According to r2SCAN, Sc8CTe4S3 (space group R-3m) has a CIELAB lightness L* of 63, a colour parameter a* of 4, a CIE b* of 5 and a chroma (C*ab) of 7. At the r2SCAN level, MgTa2Pd9 (space group I4/mmm) shows a CIELAB lightness L* of 81, a colour parameter a* of -2, a CIE b* of 1 and a chroma (C*ab) of 2. According to r2SCAN, VFeRuAl (space group F-43m) has a CIELAB lightness L* of 86, a colour parameter a* of -2, a CIE b* of -1 and a chroma (C*ab) of 2. According to r2SCAN, Sr4RhCu3 (space group Pmm2) has a CIELAB lightness L* of 76, a colour parameter a* of 0.00, a CIE b* of 4 and a chroma (C*ab) of 4. According to r2SCAN+rVV10, Ba2RhZn (space group R3m) has a CIELAB lightness L* of 73, a colour parameter a* of -3, a CIE b* of -4 and a chroma (C*ab) of 4. At the r2SCAN level, ScFeCoP2 (space group I-4m2) shows a CIELAB lightness L* of 74, a colour parameter a* of -3, a CIE b* of 2 and a chroma (C*ab) of 4. At the r2SCAN level, NiRh4ZnGa2 (space group P4/mmm) shows a CIELAB lightness L* of 80, a colour parameter a* of 0.00, a CIE b* of 3 and a chroma (C*ab) of 3. At the r2SCAN level, MnFeRuSi (space group F-43m) shows a CIELAB lightness L* of 77, a colour parameter a* of 1, a CIE b* of -1 and a chroma (C*ab) of 1. At the r2SCAN level, Sr5Pt2Zn5 (space group C2/m) shows a CIELAB lightness L* of 80, a colour parameter a* of 1, a CIE b* of 12 and a chroma (C*ab) of 12. According to r2SCAN, La2YMgCo (space group P4/mmm) has a CIELAB lightness L* of 78, a colour parameter a* of 2, a CIE b* of 4 and a chroma (C*ab) of 4. According to r2SCAN, ZrCo3B (space group Pm-3m) has a CIELAB lightness L* of 78, a colour parameter a* of -3, a CIE b* of 0.00 and a chroma (C*ab) of 3. According to r2SCAN, Li2AuGa (space group F-43m) has a CIELAB lightness L* of 95, a colour parameter a* of -3, a CIE b* of 9 and a chroma (C*ab) of 9.